gaseous ZrCl(OH)3⁻, doublet, anion of: chlorotrihydroxozirconium / ωB97X-D3(BJ) (remark: the ion is at best metastable) / zero-point energy: 1.038 eV / lowest harmonic wavenumber: 59 cm-1 / highest harmonic wavenumber: 3989 cm-1
the reaction O2* → 2 O* on Cu(111) / harmonic transition-state theory on RPBE//rev-vdW-DF2 / log10 of the forward rate constant in s⁻¹ (200 °C): 11.9 / log10 of the forward rate constant in s⁻¹ (300 °C): 12.1 / log10 of the forward rate constant in s⁻¹ (400 °C): 12.3 / log10 of the backward rate constant in s⁻¹ (300 °C, per site at unit coverages): -7.8 / log10 of the reaction probability per collision from the gas (300 °C): -3.1
amorphous InGaZnO_x (In/Ga/Zn molar ratio 10/1/1), O atom (bonded to 4 In; to 3 In without the defect; 3.76 Å from the defect) at an O vacancy holding one H (charge +1; as H on metal; the missing O was bonded to 4 In; nearest metals In at 2.2 Å, In at 2.2 Å, In at 2.3 Å, In at 2.3 Å and In at 3.4 Å) / HSE06 on r²SCAN geometries (remark: such values missed their lab check; a learned potential made the glass) / quadrupole coupling C_Q of ¹⁷O: 3.71 MHz
oxygen-deficient, yttrium-doped ZrO2 in the polar Pca21 structure (compensating vacancies on 1.56% of O sites, dopants on 6.25% of cation sites and filling adjacent cation layers one by one along the c axis), zero stress, Zr30Y2O63 supercell, homogeneous polarization switching via the tetragonal phase / HSE06 on r²SCAN+rVV10 geometries (remark: not checked against measurements) / switching barrier: 20.6 meV per formula unit
gas-phase ion-pair formation e⁻ + MoO2MeCl → MoO2Cl⁻ + CH3⁺ + e⁻ / r²SCAN-D4//ωB97X-D3(BJ) (remark: not checked against measurements; a ground state's spin is unsure) / thermochemical threshold energy at 0 K: 10.73 eV
amorphous Si3N4 film surface with NH2 and NH site densities of 4.3 and 4.3 nm⁻², respectively, reaction [C2H3O2]* + Ru(EtCp)(dmpd) → dmpd* + [C2H3O2]Ru(EtCp) (Ru(EtCp)(dmpd) = (2,4-dimethylpentadienyl)(ethylcyclopentadienyl)ruthenium) at a full inhibitor layer of acetic acid (bound by AcOH + NH2* → C2H3O2* + NH3; 4.3 per nm²), less one molecule per cell,, in-plane cell area 1.16 nm², pressure of the gas 10 Pa / transition-state theory on HSE06-D3(BJ)//r²SCAN+rVV10 (remark: not checked against measurements; from a constrained structure, not a true saddle; its edge-sharing tetrahedra may be unusually reactive; one patch of a glass that a learned potential made; the slab has a lower form; with estimated vibrations) / log10 of the rate constant of the reaction from the adsorbed state in s⁻¹ (250 °C): -36.1
interstitial H in amorphous Ga-Zn oxide (Ga:Zn = 2:1), 168-atom sample no. 4 / DD-PBE0 (remark: a learned potential made the glass; not checked against measurements) / transition level below conduction band (+1/-1, between each charge's most stable site, counting only the hydride at -1): 0.25 eV / transition level below conduction band (+1/-1, between each charge's most stable site): 0.26 eV
transition state in the aqueous cleavage of the Y-O bond of Y(OH)2(H2O)-OY(OH)2(H2O) (a cluster model of Y2O3) by acid hydrolysis with H3O⁺, 3 further explicit waters, etchant at 1 mol/L, hydrolysis; at this point: Y-O breaks / ωB97M-V/SMD//B3LYP-D4 / Y-O Wiberg bond order (bond to the leaving group): 0.08 / intrinsic atomic orbital charge on the central Y: 1.54 e / intrinsic atomic orbital charge on the leaving O: -0.88 e